First-principles data

When an O atom (bonded to 1 Ga and 2 Zn; 3.40 Å from the defect) at interstitial H (charge -1; as H on metal; nearest metals Zn at 1.7 Å, Zn at 1.8 Å, Ga at 3.3 Å, In at 3.5 Å and In at 3.6 Å) in InGaZnO₄ (amorphous, low density, 5.24 g/cm³) is calculated with r²SCAN (remark: not checked against measurements; a learned potential made the glass; usually not the lowest form at this charge; includes a lasting rearrangement of the glass; without the cell's charged background, about 0.2 eV higher per unit of positive charge; with the core hole its sign may differ), the initial-state O 1s binding energy relative to the average for oxygen in the defect-free film is -0.20 eV and the O 1s BE shift (initial state only, same atom, defective minus pristine) is -0.31 eV.